Relaxed structures from a DFT study of an O vacancy near the interface of amorphous Al2O3 on SnO(001)

They can include metastable forms and reference structures, such as a clean host or a free molecule. Learned potentials proposed many of the starting structures, and made any amorphous part.

A periodic cell (Al50O122Sn48, charge +1, net moment 1 μB), relaxed in r2SCAN+rVV10:
220
Lattice="10.7281 0 0 0 10.7281 0 0 0 28.4067" pbc="T T T"
Sn 6.955 2.011 1.624
Sn 4.358 4.729 1.618
Sn 9.736 4.662 1.642
Sn 7.007 7.387 1.632
Sn 1.613 2.074 1.695
Sn 9.599 10.026 1.7
Sn 4.183 10.145 1.86
Sn 1.616 7.493 1.95
O 8.37 3.302 2.744
O 3.035 6.176 2.743
O 5.565 8.749 2.747
O 8.244 0.617 2.774
O 0.2 0.675 2.752
O 5.557 0.704 2.814
O 5.688 3.374 2.801
O 3.011 3.453 2.823
O 8.41 5.995 2.762
O 0.378 6.068 2.798
O 5.721 6.05 2.802
O 2.873 0.774 2.94
O 0.324 3.369 2.908
O 0.208 8.736 2.906
O 8.278 8.683 2.887
O 2.879 8.821 3.003
Sn 9.627 2.005 3.981
Sn 4.314 2.121 4.034
Sn 1.673 4.704 4.026
Sn 7.049 4.68 3.955
Sn 9.602 7.34 4.046
Sn 4.385 7.374 4.021
Sn 6.933 10.065 3.998
Sn 1.507 10.185 4.114
Sn 7.069 1.895 6.448
Sn 1.71 1.932 6.469
Sn 4.483 4.61 6.465
Sn 9.848 4.557 6.453
Sn 1.747 7.289 6.46
Sn 7.106 7.259 6.464
Sn 9.688 9.922 6.461
Sn 4.328 9.969 6.459
O 0.3 0.556 7.548
O 5.697 8.616 7.546
O 8.343 0.528 7.618
O 2.978 0.593 7.636
O 5.665 0.569 7.576
O 8.486 3.206 7.558
O 3.12 3.276 7.569
O 5.802 3.254 7.634
O 0.472 5.913 7.598
O 5.836 5.931 7.641
O 8.513 5.896 7.558
O 3.147 5.963 7.582
O 0.332 8.599 7.58
O 0.433 3.236 7.677
O 3.023 8.637 7.659
O 8.381 8.571 7.666
Sn 4.395 1.916 8.761
Sn 9.752 1.871 8.751
Sn 1.802 4.6 8.761
Sn 7.173 4.568 8.754
Sn 9.794 7.235 8.757
Sn 4.433 7.285 8.761
Sn 7.01 9.938 8.759
Sn 1.648 9.96 8.758
Sn 1.786 1.767 11.213
Sn 9.947 4.401 11.213
Sn 4.628 4.484 11.234
Sn 1.902 7.166 11.233
Sn 9.735 9.862 11.235
Sn 7.128 1.788 11.275
Sn 7.152 7.18 11.26
Sn 4.389 9.853 11.296
O 0.333 0.448 12.321
O 3.242 3.117 12.275
O 8.648 5.795 12.334
O 0.386 8.477 12.327
O 8.372 0.411 12.447
O 5.704 0.472 12.426
O 0.545 3.112 12.447
O 8.583 3.108 12.36
O 0.606 5.802 12.395
O 3.281 5.817 12.351
O 5.778 8.528 12.396
O 3.012 0.463 12.466
O 5.898 3.154 12.503
O 5.969 5.828 12.455
O 3.083 8.5 12.523
O 8.461 8.447 12.551
Sn 9.905 7.113 13.337
Sn 1.967 4.417 13.483
Sn 4.442 1.82 13.596
Sn 9.845 1.785 13.576
Sn 7.276 4.464 13.589
Sn 4.516 7.147 13.623
Sn 1.691 9.863 13.588
Sn 7.058 9.855 13.606
O 10.537 4.549 15.652
Al 10.451 6.511 15.879
O 1.56 6.248 16.099
Al 1.431 4.519 16.541
O 3.12 8.805 16.5
O 0.145 8.181 16.688
O 9.001 6.053 16.952
Al 1.917 7.71 16.988
O 2.651 3.486 17.084
Al 9.591 4.381 17.128
O 8.93 0.04 17.317
O 0.632 1.583 17.339
O 8.695 2.965 17.609
Al 9.924 9.29 17.649
O 5.872 4.05 17.708
Al 3.911 9.783 17.65
Al 2.252 1.994 17.832
Al 9.753 1.51 17.869
O 3.474 0.713 17.96
O 8.365 8.544 18.015
O 5.702 9.416 18.036
O 0.341 4.686 18.096
Al 7.384 10.219 18.202
Al 7.026 2.982 18.398
Al 8.429 6.848 18.413
O 4.429 6.724 18.533
O 6.76 1.244 18.738
O 1.778 7.118 18.714
Al 5.806 5.152 19.05
O 6.833 6.638 18.976
Al 5.616 7.911 19.017
O 0.039 9.428 19.234
O 3.079 9.353 19.199
Al 0.56 5.901 19.392
O 9.639 1.202 19.596
O 9.535 6.215 19.632
O 2.249 1.939 19.718
Al 3.286 6.196 19.724
O 7.152 4.078 19.845
Al 3.085 0.307 19.86
Al 1.605 8.606 20.003
O 7.726 10.122 20
O 1.958 5.029 20.235
Al 6.482 0.796 20.494
O 4.634 5.169 20.456
Al 9.588 10.074 20.454
O 4.62 0.59 20.717
Al 2.168 3.321 20.82
O 5.736 8.412 20.752
O 0.602 7.31 20.877
Al 10.054 2.014 21.035
O 3.05 7.353 21.116
O 8.999 8.489 21.347
O 1.895 9.953 21.256
Al 9.506 6.703 21.405
O 6.303 2.304 21.485
Al 7.286 9.023 21.547
O 0.635 3.033 21.595
Al 7.32 3.889 21.607
O 10.14 0.406 21.841
O 8.909 3.09 21.84
O 3.624 3.183 21.832
Al 4.676 1.81 22.01
O 7.951 5.809 21.954
Al 4.516 7.943 21.962
Al 1.562 6.422 22.13
O 6.923 10.696 22.139
Al 4.426 4.869 22.224
O 10.669 5.531 22.33
O 5.075 6.517 22.78
Al 10.19 3.873 22.875
O 2.741 5.287 22.919
Al 2.123 9.352 22.888
O 3.904 9.222 23.044
O 6.069 4.337 23.054
O 6.98 8.274 23.13
Al 6.819 6.385 23.182
O 1.578 7.738 23.445
Al 10.604 0.58 23.514
Al 7.45 0.66 23.62
O 4.396 1.114 23.62
O 0.017 2.293 23.972
O 1.329 10.416 24.107
O 9.043 0.089 24.186
O 7.301 2.291 24.177
O 9.121 4.279 24.267
Al 4.711 10.045 24.395
Al 5.918 3.411 24.71
O 4.052 3.713 24.722
Al 2.808 4.939 24.651
O 10.213 6.793 24.833
O 6.481 10.461 24.846
O 7.219 6.693 24.909
Al 6.964 8.51 24.91
Al 3.787 1.914 25.147
Al 1.259 6.981 25.056
O 1.116 4.951 25.199
O 5.204 8.481 25.305
Al 8.399 3.003 25.455
Al 10.026 5.1 25.532
O 3.037 6.513 25.467
Al 0.427 2.399 25.705
O 3.608 10.651 25.692
O 2.13 1.958 25.785
Al 1.757 0.144 25.904
O 5.339 2.086 25.947
O 7.052 4.085 25.938
O 8.523 8.974 26.044
Al 9.126 10.693 25.965
O 0.016 0.634 26.162
Al 4.449 7.226 26.309
Al 9.61 7.585 26.258
O 9.932 3.416 26.403
Al 7.158 5.763 26.412
Al 6.377 0.799 26.464
O 8.08 1.287 26.467
O 0.686 7.911 26.618
O 8.914 6.049 26.841
O 5.65 6.258 27.053
O 3.566 8.222 27.48
Al 3.963 9.994 27.459
O 2.061 10.181 27.536
O 5.614 10.485 27.568
Al 1.837 8.449 27.84

A periodic cell (Al50O122Sn48, charge +2), relaxed in HSE06+D3(BJ):
220
Lattice="10.7281 0 0 0 10.7281 0 0 0 28.4067" pbc="T T T"
Sn 7.041 1.909 1.602
Sn 9.807 4.605 1.612
Sn 4.44 4.658 1.589
Sn 7.052 7.301 1.622
Sn 1.702 2.043 1.674
Sn 9.669 9.975 1.7
Sn 4.251 10.067 1.839
Sn 1.659 7.503 1.943
O 0.28 0.657 2.716
O 8.466 3.218 2.704
O 8.465 5.907 2.746
O 3.086 6.167 2.66
O 5.611 8.65 2.749
O 8.326 0.531 2.792
O 5.635 0.6 2.806
O 5.784 3.275 2.768
O 3.111 3.434 2.832
O 5.774 5.952 2.805
O 0.433 6.071 2.763
O 2.955 0.748 2.925
O 0.414 3.356 2.901
O 8.326 8.595 2.853
O 0.256 8.722 2.939
O 2.916 8.792 3.018
Sn 9.719 1.959 3.943
Sn 7.126 4.584 3.913
Sn 4.404 2.055 3.998
Sn 1.755 4.69 3.971
Sn 4.434 7.292 3.98
Sn 9.655 7.272 4.006
Sn 6.997 9.976 3.97
Sn 1.581 10.172 4.089
Sn 7.084 1.877 6.479
Sn 1.719 1.96 6.503
Sn 4.491 4.615 6.49
Sn 9.858 4.563 6.483
Sn 7.104 7.247 6.491
Sn 1.743 7.32 6.492
Sn 9.693 9.926 6.497
Sn 4.33 9.974 6.493
O 0.311 0.582 7.544
O 8.353 0.511 7.644
O 2.987 0.618 7.637
O 5.673 0.555 7.593
O 5.819 3.24 7.63
O 8.504 3.191 7.561
O 3.136 3.301 7.593
O 0.479 5.936 7.603
O 8.519 5.882 7.567
O 3.153 5.991 7.57
O 0.326 8.622 7.614
O 5.692 8.602 7.55
O 0.449 3.261 7.698
O 5.841 5.918 7.659
O 8.375 8.555 7.67
O 3.018 8.663 7.681
Sn 4.411 1.922 8.766
Sn 9.767 1.876 8.759
Sn 1.814 4.627 8.767
Sn 7.182 4.554 8.756
Sn 9.792 7.235 8.768
Sn 4.433 7.287 8.767
Sn 7.014 9.921 8.77
Sn 1.655 9.986 8.771
Sn 1.75 1.825 11.237
Sn 9.918 4.439 11.239
Sn 7.097 1.813 11.296
Sn 4.601 4.543 11.251
Sn 1.865 7.235 11.268
Sn 7.128 7.216 11.299
Sn 4.349 9.906 11.321
Sn 9.699 9.887 11.284
O 0.294 0.495 12.319
O 3.214 3.186 12.269
O 3.26 5.89 12.342
O 5.661 0.513 12.434
O 8.557 3.124 12.354
O 8.636 5.814 12.353
O 0.582 5.853 12.386
O 0.345 8.517 12.376
O 5.745 8.569 12.389
O 8.33 0.423 12.458
O 2.973 0.529 12.467
O 0.517 3.161 12.459
O 5.875 3.193 12.486
O 5.95 5.864 12.469
O 3.046 8.571 12.542
O 8.428 8.453 12.588
Sn 9.88 7.131 13.368
Sn 1.939 4.48 13.49
Sn 9.819 1.828 13.586
Sn 4.409 1.881 13.596
Sn 7.247 4.488 13.595
Sn 4.483 7.2 13.633
Sn 1.664 9.929 13.613
Sn 7.014 9.886 13.622
O 10.518 4.551 15.698
Al 10.427 6.51 15.92
O 1.532 6.255 16.13
O 3.091 8.802 16.51
Al 1.398 4.534 16.597
O 0.115 8.19 16.71
O 8.981 6.051 16.981
Al 1.885 7.719 17.016
O 2.606 3.459 17.052
Al 9.578 4.384 17.18
O 8.901 0.041 17.354
O 0.584 1.592 17.387
O 8.672 2.976 17.66
Al 9.892 9.291 17.682
Al 3.882 9.777 17.666
O 5.832 4.041 17.755
Al 9.714 1.51 17.927
Al 2.211 1.994 17.851
O 3.418 0.699 17.968
O 8.336 8.544 18.034
O 5.676 9.411 18.045
O 0.328 4.707 18.135
Al 7.357 10.218 18.235
Al 6.994 2.986 18.44
Al 8.402 6.851 18.436
O 4.405 6.705 18.569
O 1.752 7.133 18.737
O 6.739 1.244 18.768
O 6.804 6.632 18.98
Al 5.59 7.904 19.025
Al 5.77 5.153 19.087
O 3.071 9.341 19.207
O 0.008 9.433 19.258
Al 0.542 5.925 19.43
O 9.6 1.199 19.648
O 2.248 1.962 19.729
O 9.516 6.229 19.65
Al 3.267 6.204 19.772
Al 3.057 0.308 19.867
O 7.114 4.083 19.877
Al 1.583 8.619 20.001
O 7.698 10.117 20.023
O 1.938 5.048 20.263
Al 6.452 0.795 20.519
O 4.605 5.18 20.509
Al 9.564 10.085 20.483
O 4.593 0.611 20.719
Al 2.139 3.334 20.833
O 5.717 8.393 20.756
O 0.583 7.331 20.894
Al 10.028 2.011 21.085
O 3.025 7.361 21.151
O 1.901 10.014 21.206
Al 9.471 6.709 21.414
O 8.971 8.491 21.37
O 6.28 2.302 21.509
Al 7.258 9.019 21.549
O 0.596 3.069 21.581
Al 7.294 3.887 21.628
O 10.139 0.398 21.869
O 8.88 3.1 21.869
O 3.584 3.197 21.87
Al 4.648 1.826 22.009
O 7.93 5.808 21.965
Al 4.51 7.928 21.971
O 6.887 10.687 22.149
Al 1.528 6.452 22.156
Al 4.377 4.871 22.278
O 10.634 5.567 22.362
O 5.029 6.51 22.827
Al 2.144 9.446 22.83
Al 10.163 3.886 22.892
O 2.666 5.308 22.984
O 3.905 9.238 23.009
O 6.06 4.349 23.072
O 6.928 8.256 23.116
Al 6.784 6.366 23.176
O 1.571 7.852 23.413
Al 10.584 0.582 23.555
Al 7.429 0.652 23.621
O 4.393 1.105 23.609
O 10.71 2.29 23.932
O 1.344 10.441 24.076
O 9.01 0.065 24.168
O 7.291 2.277 24.192
O 9.146 4.279 24.326
Al 4.706 10.033 24.362
Al 5.916 3.403 24.716
O 4.048 3.714 24.712
Al 2.697 4.839 24.686
O 6.461 10.426 24.84
O 7.261 6.693 24.885
Al 6.947 8.494 24.887
O 10.513 6.596 24.995
Al 3.793 1.906 25.119
Al 1.372 7.314 25.067
O 1.126 4.341 25.318
O 5.173 8.438 25.274
Al 8.399 2.965 25.474
O 2.887 6.446 25.51
Al 0.539 2.593 25.608
Al 10.097 4.969 25.639
O 3.596 10.591 25.652
O 2.167 1.91 25.771
Al 1.735 0.171 25.896
O 5.329 2.066 25.94
O 7.046 4.066 25.945
Al 9.144 10.677 25.936
O 8.557 8.924 25.974
O 0.017 0.623 26.095
Al 9.642 7.542 26.206
Al 4.401 7.192 26.272
Al 6.363 0.769 26.436
Al 7.16 5.751 26.371
O 8.059 1.221 26.472
O 9.876 3.316 26.464
O 0.673 8.174 26.56
O 8.922 6.044 26.828
O 5.622 6.232 26.98
O 3.503 8.222 27.407
Al 3.963 9.982 27.376
O 2.117 10.276 27.575
O 5.592 10.484 27.565
Al 1.812 8.565 27.858

A periodic cell (Al50O122Sn48, charge +1, net moment 1 μB), relaxed in HSE06+D3(BJ):
220
Lattice="10.7281 0 0 0 10.7281 0 0 0 28.4067" pbc="T T T"
Sn 7.051 1.98 1.678
Sn 1.696 2.076 1.748
Sn 4.499 4.678 1.665
Sn 9.896 4.729 1.672
Sn 7.127 7.389 1.672
Sn 9.652 10.123 1.735
Sn 4.242 10.059 1.868
Sn 1.775 7.526 1.959
O 8.507 3.354 2.717
O 5.599 0.623 2.841
O 0.252 0.765 2.848
O 5.881 5.986 2.831
O 8.569 6.041 2.814
O 3.19 6.139 2.769
O 5.657 8.673 2.796
O 8.281 0.688 2.941
O 5.822 3.303 2.896
O 3.142 3.417 2.881
O 0.539 6.148 2.885
O 8.358 8.725 2.929
O 0.311 8.818 2.9
O 2.92 0.733 2.974
O 0.45 3.448 2.964
O 2.988 8.771 3.157
Sn 4.404 2.049 4.047
Sn 9.717 2.078 4.014
Sn 1.825 4.738 4.035
Sn 7.202 4.668 3.956
Sn 4.505 7.324 4.043
Sn 9.75 7.404 4.035
Sn 6.992 10.047 4.03
Sn 1.576 10.183 4.13
Sn 7.095 1.937 6.52
Sn 1.733 1.984 6.536
Sn 4.534 4.63 6.524
Sn 9.899 4.64 6.518
Sn 1.792 7.347 6.527
Sn 7.157 7.307 6.525
Sn 4.346 9.993 6.53
Sn 9.707 10 6.532
O 0.312 0.633 7.612
O 5.675 0.588 7.63
O 3.162 3.307 7.627
O 8.528 3.275 7.59
O 3.212 5.993 7.617
O 8.575 5.964 7.631
O 5.727 8.635 7.601
O 0.357 8.677 7.619
O 2.988 0.625 7.683
O 8.354 0.596 7.701
O 0.473 3.314 7.731
O 5.844 3.272 7.712
O 0.537 5.994 7.672
O 5.899 5.952 7.682
O 8.412 8.639 7.725
O 3.051 8.668 7.748
Sn 4.422 1.941 8.805
Sn 9.779 1.947 8.793
Sn 7.223 4.611 8.793
Sn 1.856 4.652 8.8
Sn 4.48 7.305 8.802
Sn 9.841 7.308 8.804
Sn 1.67 10.01 8.806
Sn 7.03 9.977 8.808
Sn 9.942 4.479 11.241
Sn 1.765 1.84 11.251
Sn 7.107 1.855 11.314
Sn 4.626 4.56 11.267
Sn 1.901 7.256 11.284
Sn 7.151 7.26 11.303
Sn 4.364 9.925 11.344
Sn 9.713 9.934 11.296
O 0.303 0.529 12.349
O 3.234 3.193 12.282
O 8.66 5.865 12.348
O 8.576 3.178 12.364
O 0.614 5.884 12.403
O 3.291 5.897 12.368
O 0.37 8.55 12.374
O 5.768 8.599 12.417
O 2.981 0.538 12.491
O 5.67 0.542 12.451
O 8.337 0.476 12.478
O 0.534 3.19 12.463
O 5.892 3.224 12.528
O 5.981 5.896 12.469
O 8.453 8.507 12.602
O 3.07 8.578 12.581
Sn 9.903 7.172 13.364
Sn 1.961 4.495 13.495
Sn 4.421 1.901 13.618
Sn 9.833 1.874 13.601
Sn 7.275 4.533 13.603
Sn 1.674 9.947 13.633
Sn 7.033 9.926 13.637
Sn 4.514 7.217 13.655
O 10.509 4.541 15.652
Al 10.422 6.501 15.894
O 1.527 6.244 16.085
O 3.093 8.788 16.449
Al 1.391 4.521 16.554
O 0.116 8.179 16.682
O 8.97 6.034 16.939
O 2.599 3.451 17.025
Al 1.889 7.706 16.972
Al 9.567 4.365 17.134
O 8.906 0.025 17.337
O 0.576 1.585 17.347
O 8.669 2.955 17.625
Al 3.88 9.765 17.611
O 5.837 4.01 17.693
Al 9.888 9.271 17.661
Al 2.201 1.982 17.821
O 3.405 0.683 17.918
Al 9.715 1.495 17.918
O 8.329 8.52 17.99
O 5.672 9.389 17.995
O 0.316 4.696 18.084
Al 7.355 10.194 18.202
Al 6.989 2.956 18.399
Al 8.386 6.828 18.395
O 4.39 6.679 18.504
O 6.735 1.214 18.724
O 1.747 7.099 18.678
O 6.785 6.606 18.92
Al 5.758 5.121 19.027
Al 5.571 7.879 18.975
O 3.064 9.312 19.135
O -0.001 9.409 19.231
Al 0.523 5.909 19.386
O 9.612 1.195 19.639
O 9.489 6.191 19.608
O 2.225 1.935 19.691
Al 3.251 6.163 19.704
Al 3.037 0.274 19.825
O 7.096 4.057 19.828
Al 1.592 8.575 19.95
O 7.698 10.095 19.989
O 1.912 5.014 20.215
O 4.58 5.133 20.431
Al 6.445 0.757 20.479
Al 9.56 10.063 20.468
O 4.582 0.576 20.66
O 5.71 8.369 20.703
Al 2.119 3.303 20.807
O 0.568 7.281 20.817
Al 10.021 1.987 21.101
O 3.013 7.343 21.059
O 1.903 9.989 21.126
O 8.957 8.458 21.333
Al 9.443 6.677 21.376
O 6.272 2.267 21.451
Al 7.244 8.987 21.527
O 0.596 3.047 21.596
Al 7.275 3.857 21.583
O 8.873 3.111 21.835
O 3.582 3.155 21.806
O 10.108 0.368 21.864
O 7.901 5.78 21.913
Al 4.491 7.896 21.905
Al 4.641 1.783 21.961
Al 1.51 6.411 22.092
O 6.858 10.652 22.112
Al 4.364 4.826 22.209
O 10.606 5.57 22.353
O 5.008 6.466 22.73
Al 2.129 9.426 22.756
Al 10.137 3.888 22.893
O 2.658 5.265 22.898
O 6.035 4.301 23.012
O 3.889 9.191 22.955
Al 6.747 6.322 23.127
O 6.904 8.214 23.087
O 1.547 7.811 23.288
O 4.382 1.057 23.549
Al 10.518 0.521 23.581
Al 7.393 0.593 23.606
O 10.564 2.251 23.916
O 1.346 10.454 23.952
O 7.313 2.242 24.133
O 8.946 10.665 24.128
O 9.155 4.353 24.325
Al 4.687 9.967 24.327
O 4.019 3.645 24.644
Al 2.69 4.803 24.61
Al 5.893 3.329 24.661
O 7.154 6.604 24.834
O 6.417 10.382 24.812
Al 6.931 8.415 24.877
Al 1.532 7.44 25.007
Al 3.757 1.834 25.068
O 1.106 4.299 25.196
O 5.147 8.393 25.264
Al 8.412 2.961 25.417
O 2.95 6.382 25.423
O 10.704 6.724 25.377
Al 0.522 2.577 25.536
O 3.577 10.558 25.593
O 2.113 1.832 25.696
Al 10.118 5.014 25.661
Al 1.7 0.056 25.812
O 5.304 2.007 25.876
O 7.008 3.996 25.891
Al 9.081 10.561 25.908
O 10.699 0.492 25.959
O 8.452 8.829 25.984
Al 7.102 5.678 26.326
Al 4.38 7.147 26.278
Al 6.326 0.712 26.414
O 8.03 1.146 26.436
O 9.886 3.296 26.429
Al 9.59 7.53 26.55
O 8.822 5.947 26.8
O 5.603 6.195 27.001
Al 3.899 9.917 27.315
O 3.439 8.163 27.402
O 2.089 10.243 27.529
O 0.017 8.198 27.629
O 5.511 10.463 27.551
Al 1.687 8.536 27.822

A periodic cell (Al50O122Sn48), relaxed in HSE06+D3(BJ):
220
Lattice="10.7281 0 0 0 10.7281 0 0 0 28.4067" pbc="T T T"
Sn 7.064 1.936 1.721
Sn 4.526 4.586 1.713
Sn 9.933 4.669 1.699
Sn 7.137 7.339 1.683
Sn 9.664 10.054 1.695
Sn 1.721 1.97 1.768
Sn 1.797 7.363 1.831
Sn 4.248 9.979 1.88
O 8.536 3.324 2.762
O 3.227 5.972 2.843
O 8.596 6.009 2.819
O 5.668 8.617 2.822
O 0.315 8.724 2.805
O 5.607 0.568 2.865
O 0.26 0.669 2.864
O 3.168 3.283 2.908
O 5.913 5.935 2.851
O 0.559 6.043 2.941
O 8.366 8.691 2.929
O 2.924 0.613 3.023
O 8.281 0.663 2.984
O 5.849 3.249 2.973
O 0.481 3.351 2.974
O 2.992 8.636 3.122
Sn 9.742 2 4.024
Sn 7.236 4.633 3.981
Sn 4.495 7.254 4.048
Sn 9.799 7.358 4.005
Sn 7.009 9.992 4.037
Sn 4.415 1.952 4.079
Sn 1.854 4.646 4.054
Sn 1.571 10.029 4.091
Sn 1.745 1.901 6.529
Sn 7.106 1.89 6.523
Sn 4.547 4.561 6.525
Sn 9.91 4.589 6.514
Sn 1.803 7.268 6.523
Sn 7.168 7.259 6.519
Sn 4.356 9.924 6.528
Sn 9.716 9.949 6.525
O 5.684 0.532 7.631
O 0.321 0.565 7.633
O 3.174 3.225 7.633
O 8.541 3.238 7.605
O 3.226 5.909 7.634
O 8.588 5.923 7.64
O 0.367 8.611 7.609
O 5.735 8.581 7.617
O 2.999 0.543 7.7
O 8.362 0.56 7.716
O 0.488 3.247 7.722
O 5.857 3.216 7.736
O 0.548 5.929 7.693
O 5.911 5.899 7.685
O 8.42 8.6 7.735
O 3.058 8.586 7.754
Sn 4.431 1.873 8.806
Sn 9.791 1.897 8.793
Sn 1.867 4.576 8.797
Sn 7.235 4.567 8.796
Sn 4.491 7.238 8.801
Sn 9.852 7.259 8.801
Sn 1.676 9.935 8.804
Sn 7.039 9.929 8.807
Sn 1.774 1.797 11.249
Sn 9.945 4.448 11.238
Sn 7.114 1.817 11.311
Sn 4.627 4.506 11.269
Sn 1.905 7.206 11.276
Sn 7.151 7.215 11.297
Sn 4.369 9.872 11.339
Sn 9.72 9.906 11.282
O 3.238 3.141 12.301
O 0.308 0.496 12.35
O 5.678 0.492 12.444
O 8.581 3.15 12.365
O 3.293 5.843 12.37
O 8.662 5.836 12.354
O 0.614 5.853 12.411
O 0.374 8.519 12.355
O 5.769 8.548 12.423
O 8.346 0.449 12.482
O 2.989 0.484 12.49
O 0.54 3.158 12.458
O 5.897 3.173 12.539
O 5.983 5.846 12.468
O 3.072 8.523 12.581
O 8.455 8.482 12.586
Sn 9.905 7.15 13.357
Sn 1.958 4.457 13.502
Sn 4.428 1.846 13.619
Sn 9.838 1.841 13.597
Sn 7.28 4.495 13.605
Sn 1.676 9.899 13.626
Sn 7.041 9.885 13.631
Sn 4.514 7.168 13.654
O 10.502 4.574 15.652
Al 10.419 6.535 15.899
O 1.525 6.276 16.079
O 3.094 8.819 16.44
Al 1.382 4.555 16.559
O 0.112 8.214 16.677
O 8.961 6.071 16.936
O 2.593 3.483 17.016
Al 1.889 7.739 16.969
Al 9.558 4.402 17.136
O 8.906 0.062 17.339
O 0.569 1.627 17.342
O 8.663 2.991 17.623
Al 3.88 9.801 17.602
O 5.831 4.048 17.694
Al 9.888 9.307 17.665
Al 2.196 2.017 17.82
O 3.398 0.717 17.902
Al 9.712 1.533 17.925
O 8.328 8.557 17.986
O 5.672 9.425 17.988
O 0.307 4.739 18.079
Al 7.355 10.23 18.206
Al 6.984 2.995 18.403
Al 8.382 6.866 18.397
O 4.383 6.715 18.504
O 6.732 1.252 18.72
O 1.74 7.14 18.671
O 6.778 6.648 18.914
Al 5.755 5.161 19.031
Al 5.56 7.919 18.978
O 3.073 9.344 19.123
O 10.726 9.447 19.232
Al 0.525 5.945 19.393
O 9.613 1.239 19.645
O 9.487 6.229 19.606
O 2.223 1.969 19.684
Al 3.252 6.196 19.714
Al 3.031 0.305 19.825
O 7.096 4.102 19.824
Al 1.603 8.603 19.949
O 7.699 10.136 19.988
O 1.922 5.035 20.175
O 4.586 5.178 20.437
Al 6.439 0.797 20.479
Al 9.564 10.105 20.477
O 4.578 0.62 20.65
O 5.707 8.412 20.702
Al 2.114 3.342 20.8
O 0.571 7.313 20.813
Al 10.014 2.028 21.115
O 3.01 7.395 21.05
O 1.908 10.028 21.102
O 8.954 8.497 21.327
O 6.266 2.312 21.438
Al 9.432 6.716 21.377
Al 7.242 9.03 21.533
O 0.588 3.098 21.583
Al 7.266 3.903 21.584
O 3.577 3.199 21.795
O 8.866 3.162 21.83
O 10.101 0.409 21.871
O 7.888 5.825 21.904
Al 4.486 7.943 21.909
Al 4.636 1.827 21.957
Al 1.488 6.484 22.136
O 6.846 10.696 22.107
Al 4.351 4.869 22.218
O 10.593 5.619 22.354
O 5.002 6.511 22.727
Al 2.127 9.484 22.744
Al 10.126 3.937 22.9
O 2.645 5.319 22.884
O 3.888 9.244 22.947
O 6.028 4.346 23.005
Al 6.738 6.363 23.13
O 6.905 8.255 23.086
O 1.526 7.884 23.295
O 4.388 1.11 23.541
Al 7.367 0.642 23.606
Al 10.503 0.569 23.607
O 10.53 2.311 23.899
O 1.372 10.566 23.883
O 7.299 2.296 24.126
O 8.914 10.699 24.106
O 9.138 4.414 24.322
Al 4.68 10 24.341
O 4.002 3.704 24.629
Al 2.679 4.888 24.614
Al 5.874 3.381 24.666
O 7.147 6.64 24.831
O 6.405 10.432 24.817
Al 6.93 8.449 24.883
Al 3.74 1.874 25.061
Al 1.503 7.606 25.064
O 1.093 4.35 25.171
O 5.149 8.433 25.252
Al 8.404 3.017 25.408
O 2.945 6.455 25.412
O 10.686 6.776 25.412
Al 0.521 2.631 25.512
O 3.59 10.624 25.596
O 2.092 1.863 25.668
Al 10.107 5.076 25.659
Al 1.696 0.05 25.763
O 10.68 0.519 25.872
O 5.29 2.067 25.87
O 6.997 4.046 25.89
Al 9.056 10.595 25.887
O 8.442 8.866 25.993
Al 7.085 5.729 26.334
Al 4.353 7.221 26.295
Al 6.309 0.77 26.416
O 8.019 1.189 26.428
O 9.882 3.341 26.415
Al 9.592 7.577 26.613
O 8.8 5.992 26.821
O 5.586 6.256 27
O 3.454 8.255 27.431
Al 1.598 8.633 27.416
Al 3.871 10.001 27.357
O 2.077 10.355 27.54
O 5.489 10.554 27.575
O 10.659 8.246 27.799
